DFT results

crystal, symmetry, functional, formation energy referenced to the Pm phases of In5Ga3P3Sb5 and In5Al3P3Sb5 [meV per atom]
In5AlGa2P3Sb5, Pm, r2SCAN meta-GGA, -2.019